{"compound": "homogeneous gas reaction in which Mo(CH2CHCHCH2)2 oxidatively adds H2O to afford MoH(CH2CHCHCH2)2(OH)", "method": "r2SCAN-D4//ωB97X-D3(BJ)", "remark": "the same calculation in ωB97M-V missed its lab check on transition metals' reaction enthalpies", "enthalpy change from reactants to products at 298 K [kJ mol⁻¹]": -121.3}
{"compound": "gas-phase addition pathway from OsO4 + CH3OH to OsO3(CH3O)(OH)", "method": "r2SCAN-D4//ωB97X-D3(BJ)", "remark": "not checked against measurements", "activation enthalpy at 298 K relative to the separated reactants on the singlet surface [kJ mol⁻¹]": 77.1}
{"compound": "α-cristobalite SiO2(101) with 4.9 Q³ silanols/nm²", "system": "Cl atom (in ClOV; bonded to V) of the adsorbed product of the step O-VOCl2* + H → O-VOCl* + HCl (earlier: VOCl3 binds at O-H and loses Cl as HCl), surface concentration Γ = 0.61 nm⁻²", "method": "PBEsol ΔSCF on r2SCAN+rVV10 geometries", "remark": "not checked against measurements; the product may have lower forms", "E_B(Cl 2p3/2) − E_B(Cl 2p3/2, Cl bonded to V in VOCl3 gas) [eV]": -1.75}
{"compound": "[Mn(C2O4)(OH)(H2O)3]⁻ in aqueous solution", "system": "octahedral, sextet, ligand bound by 2 carboxyl O; ligand, in any protonation state: oxalate", "method": "B3LYP-D4/C-PCM with no outer waters", "highest harmonic frequency [cm^-1]": 3837}
{"compound": "Si", "system": "point defect Ir_Si, spin state with total moment 0 μB for defect charge +1 and 1 μB for defect charge 0", "method": "HISS", "remark": "such barriers missed their lab check, and real ones can be far lower", "non-radiative electron-capture barrier by Marcus theory, starting from charge state +1 [eV]": 0.45, "Marcus barrier for hole capture in charge state 0 [eV]": 0.44}
{"compound": "reaction MoH2Cp2* → MoH2(Cp)* + (Cp)* on Mo(111)", "method": "RPBE//rev-vdW-DF2", "remark": "an adsorbate's ring lies on the surface, and has nearly left its metal; the barrier may be far too high, as the path may not begin at the reactant's lowest pose; it probably has a faster way to split; no saddle, as the path falls straight to the products", "energy barrier of the proposed pathway from the adsorbed reactant [eV]": 1.11}
{"compound": "Ni2Si", "space_group": "#62", "system": "vacancy-mediated migration of Ga, substitutional on the Ni site, paired with a Ni vacancy, b < a < c setting", "method": "optB86b-vdW on r2SCAN geometries", "remark": "not checked against measurements; activation energies built on it missed their lab check", "E_m along [010] [eV]": 1.16, "upper bound on the barrier to 3D long-range migration, E_m [eV]": 1.34, "highest transition-state energy among the impurity hops, referenced to the ground-state impurity–vacancy complex [eV]": 1.06}
{"compound": "GaInO4Zn", "space_group": "#160", "system": "point defect Be_Ga, ordered structure, -1 charge state", "method": "HSE06 (partly with r2SCAN force constants) + T-matrix", "remark": "not checked against measurements; the defect's scattering is probably a little low; a charged defect's resonance can depend on the cell's size; the real, disordered material conducts heat much less well", "ν_res, lowest resonant scattering frequency of phonons, sharp or broad, from phase shifts [THz]": 2.5}